1. Cu1 In1 (P4/mmm, #123), initial space group Cmmm: PBE+D2 (remark: doubtful: it includes the strain energy of another functional's geometry) energy relative to the P4/mmm structure 2.74 meV/atom
2. Ba2 O6 Ti1 Zr1 (Pmm2, #25): SevenNet-0+D3(BJ) (machine-learned potential) energy relative to the P4/mmm structure 0.00 meV/atom
3. lithium indium oxide (R-3m, #166): AM05 (remark: doubtful: it includes the strain energy of another functional's geometry) energy relative to the P4/mmm structure -286.4 meV/atom
4. BiSb (P4/mmm), started as Pm: PET-OMat-S (machine-learned potential) energy relative to the P4/mmm structure 0.00 meV/atom
5. NiFe (Pm-3m): WC (remark: doubtful: it includes the strain energy of another functional's geometry) energy relative to the P4/mmm structure 166.1 meV/atom
6. Cu1 Ni1 (Cmmm, #65): WC (remark: doubtful: it includes the strain energy of another functional's geometry) energy relative to the P4/mmm structure 16.49 meV/atom
7. Hf1 O6 Sr2 Ti1 (I4/m, #87): PBE energy relative to the P4/mmm structure -20.61 meV/atom